Computed values

rev-vdW-DF2 run on the reaction HCOOH* → COOH* + H* on Mo(110) precovered with 7.1 F per nm², 1.12 nm² cell (remark: not checked against measurements; the layer rearranges into a higher form than its reference, and a lower one may exist) finished: reaction energy for separately adsorbed reactants and products = -0.19 eV
r2SCAN+rVV10//rev-vdW-DF2 run on the reaction Al(N(CH3)2)I* → Al(N(CH3)2)* + I* on Al-terminated Al3Ti(110) (remark: this method puts whole depositions too far uphill) finished: reaction energy for separately adsorbed reactants and products = 0.85 eV
optB88-vdW//rev-vdW-DF2 run on dissociation of BH2N(C(CH3)(NCH3))(CH3)* into BHN(C(CH3)(NCH3))(CH3)* and H* on Rh(111) (remark: not checked against measurements) finished: reaction energy for separately adsorbed reactants and products = -0.13 eV
r2SCAN+rVV10 run on (101) face of α-cristobalite (SiO2) bearing 4.9 NH2 groups per square nanometer, reaction N-H* + HfCl4 → N-HfCl3* + HCl, 1.63 nm² cell (remark: not checked against measurements; the slab has a lower form; the surface is metastable, as it has a lower form) finished: E(adsorbed products) − E(separated reactants) = -0.59 eV, reaction energy from the separated reactants to the separated products = -0.28 eV, energy of desorption of the volatile product = 0.31 eV
rev-vdW-DF2 run on reaction W(N(CH3)2)* → W* + N(CH3)2* on Si-terminated tetragonal WSi2(112) (remark: this method puts whole depositions too far uphill) finished: reaction energy for separately adsorbed reactants and products = 0.63 eV
rev-vdW-DF2 run on dissociation of SiH2N(C(CH3)(NCH3))(CH3)* into SiHN(C(CH3)(NCH3))(CH3)* and H* on Ru(0001) (remark: not checked against measurements) finished: reaction energy for separately adsorbed reactants and products = -0.14 eV
r2SCAN+rVV10 run on native copper oxide modeled as Cu2O(100) with 5.6 bridging OH nm⁻², reaction O-H* + Si(nPr)(OMe)3 → O-Si(nPr)(OMe)2* + MeOH (Si(nPr)(OMe)3 = trimethoxy(propyl)silane), 1.43 nm² cell (remark: not checked against measurements) finished: E(adsorbed products) − E(separated reactants) = -1.45 eV, reaction energy from the separated reactants to the separated products = -0.81 eV, energy of desorption of the volatile product = 0.64 eV
optB88-vdW//r2SCAN+rVV10 run on clean Cu(111), reaction RuCpEt(CO)2 → Ru(C5H5)Et(CO)* + CO* (RuCpEt(CO)2 = dicarbonyl(cyclopentadienyl)(ethyl)ruthenium), 0.88 nm² cell (remark: not checked against measurements) finished: E(adsorbed products) − E(separated reactants) = -0.62 eV
r2SCAN+rVV10//rev-vdW-DF2 run on the reaction C2H2* → 2 CH* on Al-terminated θ-CuAl2(001) (remark: not checked against measurements) finished: reaction energy for separately adsorbed reactants and products = -0.84 eV
ωB97M-V//r2SCAN+rVV10 run on otherwise H-covered Si(001)-2×1, reaction SnH3* → SnH* + H2(g) (elimination from an adsorbed fragment; the group's H leaves with one of its own H atoms) at the two atoms of one dimer (Si-SnH3 and Si-H), 2.36 nm² cell (remark: not checked against measurements; the surface rearranged as it relaxed) finished: E_rxn to fully separated products = 0.74 eV, ΔE_rxn (adsorbed products, before desorption) = 0.63 eV, energy required to desorb the gaseous product = 0.11 eV
RPBE//rev-vdW-DF2 run on Ti(HBr)(NH2)* formation from Ti(NH3)Br* on N/Ti-terminated TiN(100) (remark: this method puts whole depositions too far uphill) finished: reaction energy for separately adsorbed reactants and products = 1.55 eV
rev-vdW-DF2 run on bond-breaking step that turns adsorbed CH3CCH into adsorbed CH3CC plus hydrogen adatom on Al/Co-terminated CoAl(110) (remark: not checked against measurements) finished: reaction energy for separately adsorbed reactants and products = 0.12 eV
RPBE//rev-vdW-DF2 run on bond cleavage in SiI2CH3* to yield CH3* and SiI2* on the Si-terminated TiSi(210) slab (bulk cell with b < c < a) (remark: not checked against measurements; a bond is so stretched that an adsorbate may be little more than its pieces) finished: reaction energy for separately adsorbed reactants and products = 0.85 eV
optB88-vdW//rev-vdW-DF2 run on bond-breaking step that turns adsorbed CH3CHCHCCH into adsorbed CH3CCHCCH plus hydrogen adatom on Al/Ir-terminated IrAl(110) (remark: not checked against measurements) finished: reaction energy for separately adsorbed reactants and products = -0.03 eV
r2SCAN+rVV10//rev-vdW-DF2 run on elementary step SiBrCl3* + * → SiBrCl2* + Cl* on Mo5Si3(110) with Si termination (remark: not checked against measurements) finished: reaction energy for separately adsorbed reactants and products = -1.58 eV
r2SCAN+rVV10 run on amorphous Si3N4, surface groups: 4.3 NH2/nm² + 4.3 NH/nm², reaction N-H* + Hf(MeCp)2Me2 → N-Hf(MeCp)Me2* + MeCpH (Hf(MeCp)2Me2 = dimethylbis(methylcyclopentadienyl)hafnium), 2.33 nm² cell (remark: not checked against measurements; its edge-sharing tetrahedra may be unusually reactive; one patch of a glass that a learned potential made; the slab has a lower form) finished: E(adsorbed products) − E(separated reactants) = -0.20 eV, reaction energy from the separated reactants to the separated products = 0.38 eV, energy of desorption of the volatile product = 0.58 eV
ωB97M-V//r2SCAN+rVV10 run on amorphous HfO2 surface with an OH density of 6.7 nm⁻², reaction O-[C6H11]* + Ru(EtCp)2 → O-Ru(EtCp)* + [C6H11]EtCp (Ru(EtCp)2 = bis(ethylcyclopentadienyl)ruthenium) at a full inhibitor layer of 3-hexyne (bound by hexyne + H* → C6H11*; 2.5 per nm²), 1.19 nm² cell (remark: not checked against measurements; one patch of a glass that a learned potential made; the separated products may be too high) finished: reaction energy from the separated reactants to the separated products = 2.87 eV
rev-vdW-DF2 on r2SCAN+rVV10 geometries run on amorphous silicon oxycarbide with 9% C and no H (modelled as Si42C10O64), reaction Si-O + HF → Si-F + H-O of one molecule with one Si-O bond, at one 1.68 Å bond picked for a low product, with the attacked Si bonded to 3 O and 1 C, and the leaving O to 2 Si at an angle of 125° to the bond (remark: the same calculation in r2SCAN+rVV10 missed its lab check on reaction energies; the glass is a bond-switching model) finished: Δ_rE relative to the infinitely separated molecule and glass, negative if exoergic = -1.45 eV
optB88-vdW//rev-vdW-DF2 run on reaction NiCp2* → Ni(Cp)* + (Cp)* on Si-terminated NiSi2(111) (remark: this method puts whole depositions too far uphill) finished: reaction energy for separately adsorbed reactants and products = -1.89 eV
r2SCAN+rVV10 run on hydrogenated amorphous silicon nitride (SiN:H) with 20% H (modelled as Si44N62H26), reaction Si-H + NH3 → Si-NH2 + H2 of one molecule with one Si-H bond, lowest found in a search over such bonds (remark: this method missed its lab check on reaction energies; the glass is a bond-switching model) finished: E_products − E_reactants (free molecule and empty glass as reactants, byproduct removed to the gas phase) = -0.93 eV
r2SCAN+rVV10//rev-vdW-DF2 run on elementary step SiCl2CH3* + * → CH3* + SiCl2* on Si-terminated TiSi2(111) in the C54 phase (remark: not checked against measurements) finished: reaction energy for separately adsorbed reactants and products = 0.30 eV
HSE06-D3(BJ)//r2SCAN+rVV10 run on pristine amorphous InGaZnO4 surface, etch step *In + *OH + HCl(g) → *In-Cl + H2O(g) (HCl turning OH into H2O, with its Cl going to In; once the site has reacted with 1 HCl), 1.16 nm² cell (remark: not checked against measurements; one patch of a glass that a learned potential made; other bonds change too; the reference surface relaxed to a lower form) finished: reaction energy from the separated reactants to the separated products = -0.28 eV, E(adsorbed products) − E(separated reactants) = -1.48 eV, E_des(product) = 1.20 eV
RPBE//rev-vdW-DF2 run on the reaction MoO2(NH2)* → MoO2(NH)* + H* on Mo/N-terminated β-Mo2N(001) (remark: this method puts whole depositions too far uphill) finished: reaction energy for separately adsorbed reactants and products = 0.21 eV
r2SCAN+rVV10//rev-vdW-DF2 run on elementary step cyclo[C(CHCH)CHCHCHCH]* → cyclo[C(CHC)CHCHCHCH]* + H* on the Co(0001) surface (remark: not checked against measurements; its magnetic state may differ from rev-vdW-DF2's) finished: reaction energy for separately adsorbed reactants and products = 0.07 eV
optB88-vdW//rev-vdW-DF2 run on elementary step NH3* → NH2* + H* on EtCp-covered Ir(111) (1.2 EtCp nm⁻²), 1.61 nm² cell (remark: not checked against measurements) finished: reaction energy for separately adsorbed reactants and products = 0.47 eV
r2SCAN+rVV10//rev-vdW-DF2 run on the reaction CH3NH2* → CH3NH* + H* on Si-terminated hexagonal MoSi2(10-11) (remark: not checked against measurements) finished: reaction energy for separately adsorbed reactants and products = -0.64 eV
RPBE//rev-vdW-DF2 run on bond-breaking step that turns adsorbed CH3CHCH2 into adsorbed CH3CCH2 plus hydrogen adatom on Al/Rh-terminated RhAl(110) (remark: not checked against measurements) finished: reaction energy for separately adsorbed reactants and products = 0.54 eV
RPBE//rev-vdW-DF2 run on H transfer from adsorbed Cp to the Co/Si-terminated CoSi(100) surface to form cyclo[CCHCHCHCH]* and H* (remark: not checked against measurements) finished: reaction energy for separately adsorbed reactants and products = 0.44 eV